Simulation summary

We ran PBE+D3(BJ) on ordered HfS₀.₅Se₀.₅Te (space group P3m1) (P3m1 order with 40% unlike pairs) and found that its lattice parameter a is 3.762 Å, its unit cell dimension c is 12.63 Å, its mass density is 7.758 g/cm3 and its average nearest-neighbor distance ⟨dNN⟩ is 2.689 Å. We ran BLYP on FeCu₃Co₄Mn₄Ni₄ (space group I4mm) (at 10 GPa) and found that its net spin moment is 1.30 μ_B/atom. We ran PET-OMAD-S (machine-learned potential) on WReO₆ (space group P4/mmm) (+2% uniaxial strain along [001]) and found that its energy relative to the unstrained structure is 9.670 meV atom⁻¹ and its σ_uniaxial (tensile > 0) is 11.19 GPa. When a two-dimensional crystal of ZnSnBr₆ (+4% biaxial strain in its plane) is calculated with HSE06, the VBM depth below vacuum is 8.11 eV.